Task: estimate the DFT-r2SCAN result for InRuO4 (space group P2/c).
Answer: ratio of bulk to shear moduli (K/G) 2.50, longitudinal sound velocity 6.58 km/s, shear-wave speed cs 3.36 km/s, Debye velocity 3.77 km/s, T_Debye 495 K and κ_min 1.4 W/(m·K)

Q: What does DFT-r2SCAN give for FeCo2AlC (space group P4/mmm)?
A: The unscreened intraband plasma energy is 2.63 eV, the lowest bulk plasmon energy is 17.06 eV, the absorptance averaged over the solar spectrum in the opaque limit is 49 %, the daylight transmittance of a 10 nm film is 30 % and the avg. Im ε_inter for λ from 800 to 2500 nm is 30.

Q: What does DFT-HSE06 give for RbV3O6(SeO3)2 (space group P63)?
A: The theoretical Eg^dir is 4.09 eV and the theoretical band gap including spin-orbit coupling is 4.02 eV.

Q: What does r²SCAN shifted to the HSE06 gap give for magnesium gallate (space group Cm)?
A: The energy at which direct absorption first reaches 1 per micrometre is 4.67 eV, the theoretical onset–gap separation (E_onset − E_gap) is 0.11 eV, the energy at which direct absorption first reaches 10 per micrometre is 5.51 eV, the coefficient of direct absorption for 589 nm light is 0.00 per μm and the ideal PCE at 0.5 μm absorber thickness (direct transitions only) is 0.0 %.

Task: estimate the DFT-r2SCAN result for Ca3AgAu2 (space group P4/mmm).
Answer: G 19.3 GPa, Young's modulus of elasticity 51.3 GPa, Poisson's ratio 0.33, crystallographic density Dx 7.19 g/cc, B 49.7 GPa and universal anisotropy factor AU 0.07

Q: What does DFT-r2SCAN give for YAgZn3 (space group Cmcm)?
A: The volume-normalised absorption cross-section of a small spherical particle in water over 400–700 nm is 27 μm²/μm³ and the volume-normalised absorption cross-section of a small spherical particle in water over 700–1350 nm is 3.5 μm²/μm³.

Task: estimate the r²SCAN+U shifted to the HSE06 gap result for K4CoMo4O15 (space group P-1).
Answer: zero-frequency electronic refractive index 1.92, ε∞ 3.70, n(589 nm) 1.97, long-wavelength refractive-index anisotropy 0.037, birefringence Δn at 589 nm 0.047 and Abbe number Vd 26

Q: What does DFT-r2SCAN give for Sr2BiO4 (space group Pbam)?
A: The density of states at the Fermi level is 0.29 per eV per atom.

Q: What does r²SCAN+rVV10 give for PbPtBr6 (space group C2/c)?
A: The normalized first moment of the occupied Br 4p projected density of states about the VBM is -1.72 eV.

Task: estimate the r²SCAN+rVV10 result for BaMgP (space group P4/nmm).
Answer: NN Mg–P separation 2.59 Å and NN Ba–P separation 3.43 Å

Q: What does DFT-r2SCAN give for La2Ni3RhSb4 (space group P-4m2)?
A: The CIE L* is 75, the CIELAB a* is -1, the CIELAB b* is 6 and the colour coordinate C* (CIELAB) is 6.

Q: What does DFT-r2SCAN give for AgGaMo2O8 (space group P-3m1)?
A: The electric field gradient Vzz at Ag is -6.67 ×10²¹ V/m², the Ag-site field-gradient asymmetry parameter is 0.00, the electric field gradient Vzz at Ga is -0.57 ×10²¹ V/m², the Ga-site field-gradient asymmetry parameter is 0.00, the Ga quadrupolar coupling constant CQ (absolute value) is 2.35 MHz and the highest zero-field quadrupole resonance frequency of the Ga nuclei is 1.18 MHz.